- HfNb4Sb4 in I4/m: DFT (r2SCAN) mean E_vac for a set of vacancies 2.67 eV
- YNi6Ge4 in #166: DFT (r2SCAN) mean E_vac for a set of vacancies 0.20 eV